Computed values

Compound & Space group & System & Functional & Remark & Surface energy [J/m2] \\
\hline
CaNa4O12P3Sc & R3c & (0001) face & DFT-r2SCAN & - & 0.6 \\
B2C2Sr & I4/mcm & (001) face & DFT-r2SCAN & - & 1.3 \\
DyRh2B2 (dysprosium rhodium boride) & I4/mmm & (103) face & DFT-r2SCAN & - & 1.8 \\
wurtzite-kesterite Ag2S4SiZn & - & (011) face & DFT-r2SCAN & - & 0.3 \\
LuAg4Sc3S8 (lutetium silver scandium sulfide) & P3m1 & (11-20) face & DFT-r2SCAN & - & 0.9 \\
Zn3BeTe4 & P-43m & (310) surface & r2SCAN+rVV10 & perhaps lowered by a distortion & 0.6 \\
intermetallic BaAl4 & I4/mmm & (112) face & DFT-r2SCAN & - & 0.8 \\
Ni2GeSe & Pmma & (111) surface & r2SCAN+rVV10 & - & 0.9 \\
La2InGe2 (lanthanum indium germanide) & P4/mbm & (221) face & DFT-r2SCAN & - & 0.9 \\
intermetallic Y5Ni10Al2 & Imm2 & (112) face, NM calculation & DFT-r2SCAN & - & 1.6 \\
Li2AgAuO2 (lithium silver gold oxide) & Fmmm & (010) face & DFT-r2SCAN & - & 0.4 \\
I2Sb2V & P-3m1 & (10-15) face & r2SCAN+D3 & - & 0.4 \\
La2AlIrO6 (lanthanum aluminum iridium oxide) & P21/c & (11-2) face & DFT-r2SCAN & - & 1.5 \\
intermetallic Ti5Ga2 & Imma & (011) face & DFT-PBEsol & - & 2.1 \\
In4AlAs5 & I-4 & (110) surface & DFT-r2SCAN & - & 0.8 \\
Ni5N (nickel nitride) & Cmmm & (010) face & DFT-r2SCAN & - & 0.7 \\